formula, space group, case, theory, remark, result
SmYO2S, P3m1, -, r2SCAN shifted to the HSE06 gap, 4f levels left out, onset of direct absorption at 1 per μm 4.77 eV; calculated onset above band gap 0.71 eV; onset of direct absorption at 10 per μm 5.36 eV; direct absorption at 589 nm 0.00 per μm; efficiency of an ideal solar cell 0.5 μm thick by direct absorption 0.0 %
PdGeSbO6, C2/c, 121Sb Mössbauer spectrum, r²SCAN, -, isomer shift against InSb (Sb) 7.74 mm/s; quadrupole coupling (Sb) 4.21 mm/s; field gradient Vzz (Sb) -9.60 ×10²¹ V/m²; field gradient's asymmetry (Sb) 0.88